## BaB₂Se₆ (Cmce), Sb dopant on a Se site (Sb_Se), 16g position, fractional coordinates 0.21, 0.19, 0.59, growth environment where the defect forms most readily
r2SCAN with HSE06 band edges results
E_form at the VBM (q = +1): 1.28 eV
E_form at the VBM (q = 0): 2.14 eV
E_form at the VBM (q = -1): 3.45 eV

## DyOs₂Si₂(001) (I4/mmm), top layer Si, then 2 Os
r²SCAN results
workfunction: 4.96 eV

## calcium metavanadate (C2/m), Cl dopant on an O site (Cl_O), Wyck. 4i, x/a = 0.09, y/b = 0, z/c = 0.73
HSE06 results
transition level ε(+/0) measured from the VBM: 2.19 eV
transition level ε(+/0) measured down from the CBM: 2.31 eV

## ordered In₀.₅Ga₁.₅O₃ (P-1), Ga monovacancy (V_Ga), Wyck. 2i, x/a = 0.11, y/b = 0.17, z/c = 0.71
r2SCAN with HSE06 band edges results
transition level ε(2-/3-) measured from the VBM: 2.72 eV
transition level ε(2-/3-) measured down from the CBM: 1.04 eV

## ordered ferroelectric Hf₀.₅Zr₀.₅O₂, migration of the Zn interstitial, 2+ charge state
RPA+ on HSE06's orbitals results
remark: this method missed its lab check
ΔE_m ([1 0 0] direction): 1.67 eV

## AlₓMn₁₋ₓSb (x = 0.867) (F-43m), random substitutional alloy
r2SCAN+rVV10 results
average sphere-integrated spin moment magnitude per Mn atom: 4.10 μ_B

## Hf3SiO8 (I-42m), Al on Hf's site, site 4d at 0 0.5 0.25
r2SCAN with HSE06 band edges results
spectral width of the emission at T = 300 K (e⁻ capture, initial q = 0): 0.72 eV

## Ag4CuF5 (I4/m), (310) surface, ending in F over F and Ag
r²SCAN results
γ_surf: 0.55 J m-2